Simulation summary

* RbKBa4SbAsO2 [Pmma]: DFT-HSE06 theoretical smallest direct gap 0.96 eV, theoretical SOC-corrected band gap 0.84 eV
* rutile hafnium oxide: DFT-HSE06 theoretical smallest direct gap 5.65 eV, density ρ 9.26 g/cc, formation energy with respect to competing phases 33 meV/atom; vs measured: HfO2 (phase not stated): smallest direct gap = 5.9 eV; HfO2 (tetragonal, P42/nmc): density = 10 g/cm³ (high-temperature form)
* Rb2SiO3 [Cmce]: DFT-HSE06 theoretical smallest direct gap 5.47 eV
* CuRa$_4$AsS$_3$ [P6$_3$/mmc]: DFT-HSE06 theoretical smallest direct gap 1.29 eV, theoretical SOC-corrected band gap 1.25 eV